Simulation summary

Crystal	Symmetry	System	Theory	Remark	Result
Os	P63/mmc	O migration by the interstitial mechanism, in the fastest direction, along [001], under 1 bar of O2, as if the solution stayed dilute and no compound formed	r²SCAN+rVV10 + harmonic transition-state theory on rescaled r²SCAN geometries and vibrations	the same calculation in r2SCAN missed its lab check on diffusivities; reaching this path from the most stable site may cost more	common logarithm of the permeability coefficient in atoms per metre per second at 100 °C -37.8; common logarithm of the permeability coefficient in atoms per metre per second at 400 °C -13.2; common logarithm of the permeability coefficient in atoms per metre per second at 800 °C -1.7
V	Im-3m	H migration by the interstitial mechanism, no tunneling, under 1 bar of H2, as if the solution stayed dilute and no compound formed	RPBE + harmonic transition-state theory on rescaled r²SCAN geometries and vibrations	the same calculation in r2SCAN missed its lab check on activation energies; run without spin, though r2SCAN would give the crystal moments; rough, as the barrier is comparable to kT; beyond the dilute limit, so only a formal value	common logarithm of the permeability coefficient in atoms per metre per second at 100 °C 20.5; common logarithm of the permeability coefficient in atoms per metre per second at 400 °C 20.0
TiAlN₂	I4₁/amd, #141	diffusion of interstitial oxygen, at rest O takes a site of N and pushes that atom out, in the fastest direction, within the (001) plane, under 1 bar each of H2O and H2, as if the solution stayed dilute and no compound formed	PBEsol + harmonic transition-state theory on rescaled r²SCAN geometries and vibrations	not checked against measurements	common logarithm of the permeability coefficient in atoms per metre per second at 100 °C -53.3; common logarithm of the permeability coefficient in atoms per metre per second at 400 °C -20.4; common logarithm of the permeability coefficient in atoms per metre per second at 800 °C -5.0
Rh	Fm3̄m, #225	diffusion of interstitial fluorine, P_F₂ = 1 bar, hypothetical dilute solution with compound formation suppressed	r²SCAN+rVV10 + harmonic transition-state theory on rescaled r²SCAN geometries and vibrations	not checked against measurements	common logarithm of the permeability coefficient in atoms per metre per second at 100 °C -29.4; common logarithm of the permeability coefficient in atoms per metre per second at 400 °C -8.4; common logarithm of the permeability coefficient in atoms per metre per second at 800 °C 1.4
Ni₃Al	Pm3̄m, #221	diffusion of interstitial fluorine, HF and H₂ partial pressures of 1 bar each, dilute-solution approximation, compound formation neglected	PBEsol + harmonic transition-state theory on rescaled r²SCAN geometries and vibrations	not checked against measurements; run without spin, though r2SCAN would give the crystal moments	common logarithm of the permeability coefficient in atoms per metre per second at 100 °C -38.3; common logarithm of the permeability coefficient in atoms per metre per second at 400 °C -13.4; common logarithm of the permeability coefficient in atoms per metre per second at 800 °C -1.8
RhAl	Pm3̄m, #221	diffusion of interstitial chlorine, P_Cl₂ = 1 bar, hypothetical dilute solution with compound formation suppressed	r²SCAN+rVV10 + harmonic transition-state theory on rescaled r²SCAN geometries and vibrations	not checked against measurements; the small cell strains the interstitial, raising its energy; the small cell strains the saddle, raising its energy	common logarithm of the permeability coefficient in atoms per metre per second at 100 °C -84.9; common logarithm of the permeability coefficient in atoms per metre per second at 400 °C -39.1; common logarithm of the permeability coefficient in atoms per metre per second at 800 °C -17.9
W	Im-3m	S migration by the interstitial mechanism, under 1 bar each of H2S and H2, as if the solution stayed dilute and no compound formed	r²SCAN + harmonic transition-state theory	not checked against measurements; the barrier differs much at the rougher settings that chose the path	common logarithm of the permeability coefficient in atoms per metre per second at 100 °C -68.6; common logarithm of the permeability coefficient in atoms per metre per second at 400 °C -29.5; common logarithm of the permeability coefficient in atoms per metre per second at 800 °C -11.2
Zr	P6₃/mmc, #194	diffusion of interstitial nitrogen, along the fastest axis, almost isotropic, NH₃ and H₂ partial pressures of 1 bar each, dilute-solution approximation, compound formation neglected	PBEsol + harmonic transition-state theory on rescaled r²SCAN geometries and vibrations	the same calculation in r2SCAN missed its lab check on diffusivities; beyond the dilute limit, so only a formal value	common logarithm of the permeability coefficient in atoms per metre per second at 100 °C 33.1; common logarithm of the permeability coefficient in atoms per metre per second at 400 °C 29.0; common logarithm of the permeability coefficient in atoms per metre per second at 800 °C 27.4
Ti₂AlC	P6₃/mmc, #194	diffusion of interstitial boron, along the fastest axis, parallel to the (001) plane, B₂H₆ and H₂ partial pressures of 1 bar each, dilute-solution approximation, compound formation neglected	r²SCAN + harmonic transition-state theory	not checked against measurements; beyond the dilute limit, so only a formal value	common logarithm of the permeability coefficient in atoms per metre per second at 100 °C 11.1; common logarithm of the permeability coefficient in atoms per metre per second at 400 °C 18.6; common logarithm of the permeability coefficient in atoms per metre per second at 800 °C 22.3
Cu	Fm3̄m, #225	diffusion of interstitial oxygen, P_O₂ = 1 bar, hypothetical dilute solution with compound formation suppressed	r²SCAN+rVV10 + harmonic transition-state theory on rescaled r²SCAN geometries and vibrations	the same calculation in r2SCAN missed its lab check on diffusivities	common logarithm of the permeability coefficient in atoms per metre per second at 100 °C 8.6; common logarithm of the permeability coefficient in atoms per metre per second at 400 °C 12.8; common logarithm of the permeability coefficient in atoms per metre per second at 800 °C 14.8
Pt	Fm3̄m, #225	diffusion of interstitial nitrogen, P_N₂ = 1 bar, hypothetical dilute solution with compound formation suppressed	r²SCAN+rVV10 + harmonic transition-state theory on rescaled r²SCAN geometries and vibrations	the same calculation in r2SCAN missed its lab check on diffusivities; run without spin, though r2SCAN would give the crystal moments	common logarithm of the permeability coefficient in atoms per metre per second at 100 °C -32.4; common logarithm of the permeability coefficient in atoms per metre per second at 400 °C -9.9; common logarithm of the permeability coefficient in atoms per metre per second at 800 °C 0.7
Al₃Sc	Pm3̄m, #221	diffusion of interstitial nitrogen, P_N₂ = 1 bar, hypothetical dilute solution with compound formation suppressed	RPBE + harmonic transition-state theory on rescaled r²SCAN geometries and vibrations	not checked against measurements	common logarithm of the permeability coefficient in atoms per metre per second at 100 °C 7.0; common logarithm of the permeability coefficient in atoms per metre per second at 400 °C 11.8; common logarithm of the permeability coefficient in atoms per metre per second at 800 °C 14.2
Ir	Fm3̄m, #225	diffusion of interstitial bromine, HBr and H₂ partial pressures of 1 bar each, dilute-solution approximation, compound formation neglected	RPBE + harmonic transition-state theory on rescaled r²SCAN geometries and vibrations	not checked against measurements; the small cell strains the interstitial, raising its energy; the small cell strains the saddle, raising its energy	common logarithm of the permeability coefficient in atoms per metre per second at 100 °C -150.5; common logarithm of the permeability coefficient in atoms per metre per second at 400 °C -75.8; common logarithm of the permeability coefficient in atoms per metre per second at 800 °C -41.0
Ni₃Si	Pm3̄m, #221	diffusion of interstitial carbon, CH₄ and H₂ partial pressures of 1 bar each, dilute-solution approximation, compound formation neglected	PBEsol + harmonic transition-state theory on rescaled r²SCAN geometries and vibrations	not checked against measurements	common logarithm of the permeability coefficient in atoms per metre per second at 100 °C -32.2; common logarithm of the permeability coefficient in atoms per metre per second at 400 °C -5.3; common logarithm of the permeability coefficient in atoms per metre per second at 800 °C 7.5
Pd₂Si	P6̄2m, #189	diffusion of interstitial fluorine, ∥ [001] (fastest axis), P_HF = P_H₂ = 1 bar, dilute behavior assumed, formation of compound phases excluded	r²SCAN+rVV10 + harmonic transition-state theory on rescaled r²SCAN geometries and vibrations	not checked against measurements	common logarithm of the permeability coefficient in atoms per metre per second at 100 °C -20.9; common logarithm of the permeability coefficient in atoms per metre per second at 400 °C -3.6; common logarithm of the permeability coefficient in atoms per metre per second at 800 °C 4.5
TaC	Fm-3m	O migration by the interstitial mechanism, under 1 bar each of H2O and H2, as if the solution stayed dilute and no compound formed	r²SCAN + harmonic transition-state theory	not checked against measurements	common logarithm of the permeability coefficient in atoms per metre per second at 100 °C -50.7; common logarithm of the permeability coefficient in atoms per metre per second at 400 °C -19.0; common logarithm of the permeability coefficient in atoms per metre per second at 800 °C -4.2